Calculated properties

pristine InP (110) facet, surface P atom (bonded to 3 In, and to Hf of the adsorbate; 0.4 Å below the adsorbate-free surface's top heavy atom) beside intact adsorbed HfCl4, surface coverage 0.68 nm⁻² by HSE06 ΔSCF on r2SCAN+rVV10 geometries (remark: its lab check passed, but had no case like this) => P 2p3/2 core-level binding energy (CLBE, from the surface's pre-adsorption vacuum level, aligned to one measured peak) 133.68 eV, phosphorus 2p3/2 core-electron binding energy shift (ΔCEBE) from the same level in the substrate 0.34 eV
hydroxylated monoclinic HfO2(-111), with 2.3 terminal OH and 2.3 bridging OH per nm², P atom (bonded to 3 O and C) of intact adsorbed BuPO3H2, coverage 0.76 per nm² by PBEsol ΔSCF on r2SCAN+rVV10 geometries (remark: its lab check passed, but had no case like this; at best metastable, as a reacted form is lower) => P 2p3/2 core-level binding energy (CLBE, from the surface's pre-adsorption vacuum level, aligned to one measured peak) 138.24 eV
gaseous tetrakis(trifluorophosphine)nickel (Ni(PF3)4), P atom (bonded to 3 F and Ni; one of 4 alike), molecule in vacuo by RPBE ΔSCF on r2SCAN+rVV10 geometries (remark: its lab check passed, but lacked some of these elements) => P 2p3/2 ionization potential (IP, relative to vacuum, aligned to one experimental line) 140.76 eV, P 2p3/2 XPS peak shift in binding energy, referenced to P with 3 bonded H neighbours in PH3 vapour 3.72 eV
Ir(111)-(2×2) with 0.25 ML of O in fcc sites, P atom (in HP; bonded to H, and to O and 2 Ir of the surface) of reacted PH3 (split into HP (on Ir and O), OH (with O from the slab, with no bond to the surface) and H (on Ir)), surface coverage 0.98 nm⁻² by PBEsol ΔSCF on r2SCAN+rVV10 geometries (remark: its lab check passed, but had no case like this; other products may be lower) => P 2p3/2 binding energy (referenced to the Fermi level, calibrated to one measured line) 130.74 eV
clean (001)-oriented C54 TiSi2 surface, P atom (bonded to 3 H, and to Ti of the surface) of intact adsorbed PH3, surface coverage 0.64 nm⁻² by r2SCAN ΔSCF on r2SCAN+rVV10 geometries (remark: its lab check passed, but had no case like this; the thin slab distorts; the surface is metastable, as it has a lower form; at best metastable, as a reacted form is lower) => P 2p3/2 binding energy (referenced to the Fermi level, calibrated to one measured line) 131.12 eV